Computed values

crystal & space group & system & functional & remark & result \\
\hline
LiAg4Zn4 & I4/mmm & - & r²SCAN+SOC & - & DOS within ~0.4 eV of E$_F$ 0.252 states/eV per atom \\
La3Ni3Ge2 & Cmcm & (110) surface, 7.8 Å film & BEEF-vdW & doubtful: it includes the strain energy of another functional's geometry & E$_{surf}$ 1.1 J/m^2 \\
Mn$_3$Fe$_2$Co$_2$ & R$\bar{3}$m, #166 & (11$\bar{2}$0) surface plane, 6.1-Å-thick slab & MEAM (force field) & - & E$_{surf}$ 1.9 J/m^2 \\
Ti$_5$CrN$_6$ & C2/m, #12 & (010) surface plane, 13.3-Å-thick slab & DFT-HSE06 & not the ground state & DOS within ~0.2 eV of E$_F$ 0.214 states/eV per atom; spin polarisation of the electronic states near the Fermi level -4.06 %; maximum atom-resolved spin moment 2.431 Bohr magnetons \\
Hf$_5$Ru$_6$Sn & Immm, #71 & (001) surface plane, 6.8-Å-thick slab & DFT-PBEsol & - & E$_{surf}$ 2.7 J/m^2 \\
HfN & - & thin film exposing the (11$\bar{2}$0) face, ~8 Å thick & DFT-HSE06 & - & DOS within ~0.2 eV of E$_F$ 0.228 states/eV per atom \\
Zr$_3$Ir$_2$AuAl$_3$ & P$\bar{6}$2m, #189 & (10$\bar{1}$0) surface plane, 12.6-Å-thick slab & DFT-PBEsol & - & E$_{surf}$ 2.3 J/m^2 \\
K3OBr & P4/mbm & (100) surface, 18.2 Å film & BLYP & - & CBM depth below vacuum 0.9 eV \\
2H-WTe2 & P63/mmc & As substituting for Te, 1 in 16 & optB88-vdW & - & substitutional energy 0.6 eV \\
BaSe2O5 & C2/c & sheet, 1 layer & HSE06+D3 & - & CBM depth below vacuum 2.4 eV \\
Cs3RbCu2As2 & Pm & - & DFT-r2SCAN & - & cell length a 6.429 Å; unit cell dimension b 6.406 Å; c lattice constant 7.122 Å \\
Ag$_2$AuNTe$_4$ & P$\bar{4}$2$_1$m, #113 & - & DFT-HSE06 & - & atomic volume 27 Å³ per atom \\
Mg$_4$La$_2$PtAg & Amm2, #38 & (010) surface plane, 6.6-Å-thick slab & DFT-r2SCAN & - & E$_{surf}$ 1.0 J/m^2 \\
WTiO$_4$ & P2$_1$2$_1$2, #18 & (100) surface plane, 7.0-Å-thick slab & DFT-PBEsol & - & work function Φ 5.2 eV \\
Sr$_2$SO$_5$ & C2, #5 & - & SevenNet-0 (machine-learned potential) & - & atomic volume 15 Å³ per atom \\
Lu$_5$Tl$_3$ & P6$_3$/mcm, #193 & - & r²SCAN+SOC & - & DOS within ~0.4 eV of E$_F$ 0.792 states/eV per atom \\